PbMgBiH [P4/nmm, No. 129] / DFT-HSE06 / calculated band gap: 0.00 eV
Zr2CuSn [P4/mmm, No. 123], at the lattice parameters of Ti2CuSn / optPBE-vdW / calculated band gap: 0.00 eV
WO2F2 [Cmcm] / DFT-HSE06 / calculated band gap: 4.21 eV
SrMgZnAgSi2 [Cm] / DFT-PBEsol / calculated band gap: 0.00 eV
HfSe3 [P21/m, No. 11], ε = +1.5% along [010], all other strain components zero / r²SCAN+D3(BJ) / calculated band gap: 0.65 eV; vs observed: unstrained HfSe3 (ZrSe3 type, P21/m): optical gap = 1.02 eV (diffuse reflectance spectroscopy)
La2PtZn [Amm2, No. 38] / r²SCAN+SOC / calculated band gap: 0.00 eV
SrBi2O6 [P-31m, No. 162], under 6 GPa / DFT-r2SCAN / calculated band gap: 1.90 eV; vs observed: SrBi2O6 (P-31m) at ambient pressure: optical gap = 2.0 eV (diffuse reflectance)
BaCu2GeS3Se [P1, No. 1], (100) plane strained biaxially by +2%, remaining dimensions unchanged / vdW-DF-cx / calculated band gap: 1.10 eV